Task: estimate the PBE result for orthorhombic CaMoO₃ in Cmcm (-4.5% equibiaxial strain in (001), other strain components zero).
Answer: electronic DOS in a window of about ±0.2 eV centered on the Fermi energy 0.382 states/eV per atom

Task: estimate the r2SCAN+rVV10 result for tetragonal Hf₂CTe₂ in I4/mmm (remark: doubtful).
Answer: electronic DOS in a window of about ±0.2 eV centered on the Fermi energy 0.153 states/eV per atom

Q: What does LDA give for hexagonal FeNiGe (+2.4% (11-20) biaxial strain)?
A: The electronic DOS in a window of about ±0.2 eV centered on the Fermi energy is 1.146 states/eV per atom, the spin polarization near E_F is -51.08 % and the max. atomic spin moment m_s is 1.615 μB.

Q: What does LAK give for tetragonal GeZn₂PSb in P4mm (at 6 GPa)?
A: The electronic DOS in a window of about ±0.2 eV centered on the Fermi energy is 0.322 states/eV per atom.

Task: estimate the WC result for Ti3V2CN4 in R-3m.
Answer: electronic DOS in a window of about ±0.2 eV centered on the Fermi energy 0.479 states/eV per atom

Q: What does SCAN give for tetragonal aluminium monosulfide (AlS) in I4/mcm (at 2 GPa) (remark: doubtful)?
A: The electronic DOS in a window of about ±0.2 eV centered on the Fermi energy is 0.057 states/eV per atom.

Task: estimate the SCAN result for monoclinic CrAlB₃ in Cm (-3% equibiaxial strain in (001), other strain components zero) (remark: doubtful).
Answer: electronic DOS in a window of about ±0.2 eV centered on the Fermi energy 0.142 states/eV per atom

Task: estimate the PBE result for orthorhombic Mn₂PtNi₅ in Pmmm (-1% [100] uniaxial strain).
Answer: electronic DOS in a window of about ±0.2 eV centered on the Fermi energy 1.025 states/eV per atom, spin polarization near E_F 11.23 % and max. atomic spin moment m_s 3.214 μB

Task: estimate the revPBE result for HfCo3Al2 in P6/mmm.
Answer: electronic DOS in a window of about ±0.2 eV centered on the Fermi energy 0.895 states/eV per atom, spin polarization near E_F -46.37 % and max. atomic spin moment m_s 0.364 μB

Task: estimate the PBEsol result for Pd5GaAs in P4/mmm (+1% uniaxial strain along [110]).
Answer: electronic DOS in a window of about ±0.2 eV centered on the Fermi energy 0.128 states/eV per atom, strain energy E_s 0.913 meV per atom and uniaxial normal stress (compression negative) 1.977 GPa

Q: What does PBE give for rhombohedral Ni₃Cu₃Sn₂ in R3m (at 20 GPa)?
A: The electronic DOS in a window of about ±0.2 eV centered on the Fermi energy is 0.407 states/eV per atom.

Q: What does LDA give for monoclinic Ni₂GeSi in P2₁/m?
A: The electronic DOS in a window of about ±0.2 eV centered on the Fermi energy is 0.289 states/eV per atom.

Measurements on V (Im-3m) find a shear modulus of 46.7 GPa (A2), a Young's modulus of 128 GPa (bcc, 298 K), a C11 of 229 GPa (bcc) and a C12 of 119 GPa (single crystal, 300 K).
Q: What does LDA give for bcc vanadium metal?
A: The electronic DOS in a window of about ±0.2 eV centered on the Fermi energy is 1.654 states/eV per atom, the average v_F is 4.257 10⁵ m/s, the isotropic shear modulus μ (Hill approximation) is 26.45 GPa, the aggregate Young's modulus Y (VRH) is 76.10 GPa, the elastic stiffness c11 is 315.2 GPa and the elastic stiffness c12 is 153.0 GPa.

Task: estimate the r2SCAN result for orthorhombic NbTiSi₂ in Cmmm (in the HfTiSi₂ lattice).
Answer: electronic DOS in a window of about ±0.2 eV centered on the Fermi energy 0.585 states/eV per atom

Task: estimate the PBE result for orthorhombic ZrCrNbN₃ in Imm2 (at 16 GPa).
Answer: electronic DOS in a window of about ±0.2 eV centered on the Fermi energy 0.435 states/eV per atom, spin polarization near E_F 16.80 % and max. atomic spin moment m_s 2.632 μB

Task: estimate the LDA (VWN) result for trigonal Fe₂Pt in P-3m1.
Answer: electronic DOS in a window of about ±0.2 eV centered on the Fermi energy 1.206 states/eV per atom, average v_F 2.641 10⁵ m/s, spin polarization near E_F -66.52 % and max. atomic spin moment m_s 2.670 μB